DFT results

We ran r2SCAN+rVV10, for the best-conducting or the mean polarisation on NiAs-type ScTe (P6_3/mmc) (remark: above a zero of ε1 at 2.02 eV that is too damped to count) and found that its energy of the lowest plasmon for the best-conducting or the mean polarisation is 7.66 eV.
Measurements on BeAl2O4 (Pnma) find a band gap of 9.0 eV (approximate value). When BeAl2O4 (Pnma) is calculated with HSE, the calculated least direct gap is 8.33 eV.
We ran r²SCAN on rhombohedral Ni2Ag3NaO6 (R-3c) and found that its shear modulus is 40 GPa and its Young's modulus is 111 GPa.
We ran r²SCAN on tetragonal CuLaTe2 (I-42d) and found that its volume is 28.6 Å³/atom.